Computed values

r²SCAN gives Zn_Cu in cuprite cuprous oxide (spin state with total moment 0 μB for defect charge +1 and 1 μB for defect charge 0) (remark: other motions may carry the capture; one vibration describes it poorly; such barriers missed their lab check, and real ones can be far lower) an activation barrier for capture of an electron at charge +1, Marcus model of 0.06 eV.

r²SCAN with semicore states predicts that an O atom (bonded to 3 In at 2.05 to 2.11 Å) in a-In-Zn-O (cation ratio In:Zn = 2:1) (pristine structure from quench run 4) (remark: such values missed their lab check; a learned potential made the glass) has a C_Q(¹⁷O) of 3.63 MHz.

HSE06 on r²SCAN+rVV10 geometries gives AlN (wurtzite), Mg content 16.7% and Zr content 16.7% of cation sites ((0001) film under +1% biaxial strain, one quasirandom Al32Mg8Zr8N48 supercell, lowest of the unconstrained polarization-reversal paths found, 48 f.u. reversed) (remark: not checked against measurements) a polarization switching barrier of 54.3 meV per formula unit.

r²SCAN gives an unsupported 0.7-nm-thick nanosheet with (110) faces, made of niobium (space group Im-3m, No. 229) (slab of 3 atomic layers, ordered O adlayer (6.4 atoms/nm²) on the top surface, 300 K, transport along [1-1-1]) (remark: not checked against measurements) a ballistic conductance per unit width of 8.49 G₀/nm, a ballistic Landauer conductance per cross-sectional area G/A of 0.934 ×10¹⁵ S/m², a (G_bal/A)/(G_bal/A)_bulk of 0.505, a conductivity relative to bulk at the same constant relaxation time of 0.279 and a ballistic conductance relative to the clean film along the same crystal direction of 0.669.

r²SCAN predicts that the Li_i-V_Hf associate in baddeleyite-type hafnium oxide (net charge -1 e) has a Hf Bader charge (one atom, 3.7 Å from the defect center) of 2.61 e.

r²SCAN ΔSCF predicts that the O atom (of those within 4 Å) whose 1s level changes most at an O vacancy (charge +2) in amorphous indium gallium zinc oxide with an atomic ratio of In:Ga:Zn = 1:1:4 (remark: not checked against measurements; a learned potential made the glass; without the cell's charged background, about 0.2 eV higher per unit of positive charge; some sites include a lasting rearrangement of the glass) has a ΔE_B(O 1s) relative to the O average in the defect-free film (mean of 24 sites) of 0.38 eV, an O 1s binding energy minus its mean over O atoms in the defect-free film, lowest of 24 sites of -0.69 eV, an E_b(O 1s, highest of 24 sites) − E_b(O 1s, defect-free film mean) of 1.28 eV, an O 1s core-level shift (CLS) from the mean O 1s binding energy of the defect-free film, averaged over the 4 sites with 1 Ga and 3 Zn nearest neighbours of 0.61 eV, an avg. ΔBE(O 1s) (5 sites bonded to 1 In + 1 Ga + 1 Zn, vs. mean O BE of the defect-free film) of 0.20 eV and an O 1s XPS binding-energy shift from the element's average in the defect-free film (mean over the 4 sites 4-fold coordinated by Zn) of 0.34 eV.

rev-vdW-DF2 gives a single Re atom adsorbed on the pristine β-Mo2N(001) surface (remark: the adatom is metastable, as it's lower once it enters or rearranges the surface; functionals disagree on its spin) a d(ad–Mo), shortest, most stable site of 2.51 angstrom, a height above the topmost atom of the clean surface at the most stable adsorption site of 1.23 angstrom, a QTAIM (Bader) charge at the minimum-energy site of -0.44 e and an abs(m_s) of the adatom from Hirshfeld partitioning, lowest-energy adsorption site of 0.00 μB.

HSE gives the Ge_Si-Au_Si associate in diamond cubic silicon (total magnetization (μB): 3 for q = 0, 2 for q = -1, metastable minimum for q = -1) (remark: the spin is unsure; the pair isn't bound at some charges; such barriers missed their lab check, and real ones can be far lower) an activation barrier for capture of an electron at charge 0, Marcus model of 0.09 eV and an activation barrier for capture of a hole at charge -1, Marcus model of 0.59 eV.

binary-encounter-Bethe (BEB) theory on Hartree-Fock orbitals with an ωB97M-V threshold predicts that gaseous Si(vinyl)Cl3 (name: trichloro(vinyl)silane) (remark: this method missed its lab check) has a maximum of the total ionization cross section σ_ion(E) for electron collisions of 15.8 Å².

HSE06 on r²SCAN geometries predicts that a Ga atom (bonded to 4 O; to 5 O without the defect; 2.97 Å from the defect) at an O vacancy (charge +2; the missing O was bonded to 1 In and 2 Ga; nearest metals In at 2.1 Å, Ga at 2.2 Å, Ga at 2.4 Å, Ga at 3.0 Å and Ga at 3.7 Å) in a-In-Ga-O (cation ratio In:Ga = 1:2) (remark: such values missed their lab check; a learned potential made the glass; includes a lasting rearrangement of the glass) has a C_Q (e²qQ/h) of ⁷¹Ga of -17.2 MHz.

r²SCAN gives an O vacancy with added F near the interface of orthorhombic HfO2(100) on amorphous SiO2 (at a depth of 0.7 Å in orthorhombic HfO2, measured from interface 1) (remark: one site in one model; shallow levels aren't counted) a stable charge across the gap of orthorhombic HfO2 of 1 e.

LAK on r²SCAN geometries gives a Zn atom (bonded to 4 O at 1.88 to 2.12 Å) in a-In-Zn-O (cation ratio In:Zn = 1:5) (pristine structure from quench run 6) (remark: such values missed their lab check; a learned potential made the glass) a QCC C_Q for Zn-67 of -27.4 MHz.

ωB97X-D3(BJ) gives gaseous V(SMe)4 (name: tetrakis(methanethiolato)vanadium) a Hirshfeld atomic charge of V of 0.21 e, a Hirshfeld charge on each methanethiolato ligand of -0.05 e, an unpaired spin population on vanadium from Hirshfeld analysis of 1.04 and a Hirshfeld spin population on each methanethiolato ligand of -0.01.

PBEsol on r²SCAN geometries gives Y_W in tungsten mononitride (space group Pm-3m, No. 221) (remark: not checked against measurements) a dissolution energy of Y with elemental bulk Y and W as reference states of 1.28 eV.

PBEsol on HSE06 geometries gives Sr on Zr's site next to a vacancy of O in monoclinic ZrO2 (space group P21/c) (charge -1, spin 1/2, on the O site with 3 Zr at a mean 2.09 Å, about C1 symmetry, nucleus: Sr with 6 O at 2.29 to 2.53 Å, part of the defect, 3.78 Å from the atom with the most spin) (remark: the isotropic part lacks core polarization) an isotropic hyperfine interaction constant A_iso for ⁸⁷Sr of -55.4 MHz and an axial hyperfine constant b(⁸⁷Sr) (with A∥ = a + 2b) of -5.67 MHz.

r²SCAN molecular dynamics gives the recoil ejection of SiF2 from the surface of OH-terminated a-SiO2, reconstructed, then dosed with HF at 2.8 nm⁻² (one run with SiF2 recoiling as a unit at an initial 20.83 eV along the outward normal, bound to the surface by 2 Si–O bonds, its Si starting 3.09 Å below the uppermost atom, 1.45 nm² supercell at 0 K) (remark: a learned potential made the glass) a potential energy gain after 105.17 fs of 14.37 eV.

ωB97X-D3(BJ) gives the reactant-side complex (gas-phase protolysis, Sn(OH)3Cl + H2O → Sn(OH)4 + HCl) (2S+1 = 1) a r_H–Cl (bond formed during the reaction) of 3.82 angstrom and a H–Cl Mayer BO (bond made in the reaction) of 0.00.

HSE gives Ni on Al's site in α-Al2O3 (space group R-3c) (charge -2, spin 1/2, about C1 symmetry, nucleus: O with 3 Al at 1.78 to 1.86 Å and 1 Ni at 1.98 Å, 1.98 Å from the atom with the most spin) an atomic p spin population ρ_p (PAW sphere) of 0.006 electrons.

r²SCAN on HSE06 geometries gives Ir_Al in 2H-aluminum nitride (charge -2, spin 1, about C3v symmetry, nucleus: Al with 4 N at 1.83 to 1.93 Å, 3.09 Å from the atom with the most spin, mean of 6 alike) (remark: the isotropic part lacks core polarization) an a_iso(²⁷Al) of -3.15 MHz and an axial part b of the aluminum-27 hyperfine interaction (A∥ = A_iso + 2b) of 0.62 MHz.

r²SCAN ΔSCF predicts that a Ga atom (neighbours O at 1.85, 1.86 and 1.91 Å; H at 1.55 Å; nearest metal Zn at 2.96 Å; 1.55 Å from the defect) at an O vacancy holding two H (charge 0; as one H on metal and a hydroxyl; the missing O was bonded to 2 In and 1 Ga; nearest metals Ga at 1.9 Å, In at 2.3 Å, In at 2.5 Å, Zn at 3.2 Å and Zn at 3.8 Å) in amorphous indium gallium zinc oxide with an atomic ratio of In:Ga:Zn = 5:1:6 (remark: not checked against measurements; a learned potential made the glass; it may ionize in a larger cell) has a Ga 2p BE shift vs. mean Ga BE of the defect-free film of 0.17 eV.

r²SCAN on PBEsol geometries predicts that randomly placed In atoms on Si sites in TiSi2 (space group Fddd) (11.9 per 100 lattice sites, or 18% of the Si sites) has a density of states at the Fermi level of 0.47 states/(eV atom).

PBEsol ΔSCF on r²SCAN+rVV10 geometries predicts that a Cu atom (in C5H7CuO2; bonded to 2 O, and to 3 Rh of the surface) of the adsorbed product of the step Cu(acac)2 → Cu(acac)* + acac* on bare (111)-oriented rhodium surface (adsorption density 1.01 nm⁻²) (remark: not checked against measurements; the product may have lower forms; less sure for a transition metal in a compound) has a core-level Cu 2p3/2 binding-energy shift (relative to Cu bonded to 2 O and 2 C in gaseous Cu(hfac)(vtms), after adding the adsorbate-free surface's work function) of -2.82 eV.

r²SCAN+rVV10 predicts that antipolar orthorhombic (Pbca) HfO2 co-doped with 3.12 cat.% La and 3.12 cat.% P (fully relaxed, single Hf30LaPO64 SQS) has an ECN of La of 6.8, a d_mean(La), bond length of 2.364 angstrom, an ECN of Hf of 6.7, a d_mean(Hf), bond length of 2.130 angstrom, an ECN of P of 3.9 and a d_mean(P), bond length of 1.561 angstrom.

r²SCAN+rVV10 gives ZrO2 in the polar orthorhombic phase (space group Pca2_1, No. 29) with uncompensated V_O on 1.56% of O sites (biaxially strained (-2%) (111) film, Zr32O63 cell, single-domain reversal with the polar and non-polar spacer layers swapping roles) a volume per cation at the transition state of 33.47 Å³ and a calculated energy band gap (at the transition state) of 1.40 eV.

r²SCAN+rVV10 predicts that the etch step (*N)2(*NH)SiBr + HCl(g) → (*N)2(*NH)SiCl + HBr(g) (HCl replacing Br) on β-Si3N4(0001) surface with 6.0 NH2 groups and 6.0 NH groups per nm² (1.50 nm² supercell) has a zero-point energy correction to the reaction energy from separated reactants to separated products of 0.00 eV.

LAK with a full core hole on r²SCAN geometries predicts that an O atom (neighbours Ga at 1.85 Å (which has 4 O), Zn at 1.92 Å (4 O), Zn at 2.02 Å (4 O)) in a-Ga-Zn-O (cation ratio Ga:Zn = 1:1) (no defects, quench #5, broadening = 1 eV, energy calibrated to expt. ZnO peak) (remark: such values missed their lab check; a learned potential made the glass) has a rising-edge energy at 0.25 Mb in the O K-edge absorption spectrum of 532.21 eV, a spectral centroid E_c of the oxygen K-edge absorption in the range 528 to 548 eV of 538.61 eV, an O K-edge XANES peak energy (peak 1 of 4) of 534.6 eV, an E_peak (O K-edge XAS, 2nd of 4 peaks) of 537.7 eV, an O K-edge XANES peak position (peak 3 of 4) of 543.2 eV and an O K-edge XANES peak energy (peak 4 of 4) of 545.3 eV.

optB86b-vdW on r²SCAN geometries predicts that vacancy-assisted Bi migration in molybdenum (space group Im-3m, No. 229) (replacing molybdenum, with a molybdenum-site vacancy as its partner) (remark: the same calculation in r2SCAN missed its lab check on differences between solutes) has an activation energy for diffusion including vacancy formation, thermal equilibrium vacancies of 3.75 eV and a diffusion activation energy at constant vacancy concentration of 0.85 eV.

harmonic transition-state theory on optB88-vdW//rev-vdW-DF2 gives the reaction Ir(MeCp)(cod)* + O* → Ir(cyclo[CCH2CH2CHCHCH2CH2CH])(MeCp)* + OH* on Ir(211) precovered with 7.7 O per nm² (1.82 nm² cell, cod: 1,5-cyclooctadiene) (remark: the same calculation in rev-vdW-DF2 missed its lab check on clean surfaces' barriers; an adsorbed state may be short-lived; may be too fast, as any rise to the separated fragments isn't counted) a log10 k_fwd (s⁻¹ per site, unit coverages) at 200 °C of -1.6, a log10 k_fwd (s⁻¹ per site, unit coverages) at 300 °C of 1.0 and a log10 k_fwd (s⁻¹ per site, unit coverages) at 400 °C of 2.8.

LAK on r²SCAN geometries predicts that a Ga atom (bonded to 4 O; 3.51 Å from the defect) at an O vacancy (charge 0; the missing O was bonded to 2 Ga and 1 Zn; nearest metals Ga at 1.5 Å, Ga at 1.6 Å, Zn at 3.3 Å, Ga at 3.3 Å and Ga at 3.5 Å) in a-Ga-Zn-O (cation ratio Ga:Zn = 2:1) (remark: such values missed their lab check; a learned potential made the glass) has a C_Q (e²qQ/h) of ⁷¹Ga of 23.3 MHz.

r²SCAN gives an H atom (neighbours Zn at 1.65 Å (which has 4 O), Zn at 1.77 Å (5 O); nearest O at 2.38 and 2.58 Å) at interstitial H (charge -1; as H on metal; nearest metals Zn at 1.7 Å, Zn at 1.8 Å, Zn at 2.4 Å, Zn at 3.0 Å and Zn at 3.3 Å) in a-In-Zn-O (cation ratio In:Zn = 1:3) (remark: such values missed their lab check, which had only other elements; a learned potential made the glass; it may ionize in a larger cell; usually not the lowest form at this charge) a ²H quadrupole coupling constant C_Q of 0.061 MHz and a η (EFG) of 0.24.

HSE06 on r²SCAN geometries gives an O atom (bonded to 3 Zn; 3.06 Å from the defect) at an O vacancy holding one H (charge -1; as H on metal; the missing O was bonded to 1 Ga and 3 Zn; nearest metals Zn at 1.3 Å, Ga at 1.7 Å, Zn at 2.0 Å, Zn at 2.1 Å and Zn at 3.2 Å) in amorphous Ga-Zn oxide (Ga:Zn = 1:2) (remark: such values missed their lab check; a learned potential made the glass; it may ionize in a larger cell; metals trap two of the electrons, and in HSE06 such forms are almost never as stable as charge +1) a C_Q(¹⁷O) of 3.50 MHz.

r²SCAN+rVV10//rev-vdW-DF2 gives the reaction Hf(NH)I3* → Hf(NH)I2* + I* on Hf/N-terminated HfN(100) (remark: this method puts whole depositions too far uphill) a reaction energy with each species adsorbed separately of 0.36 eV.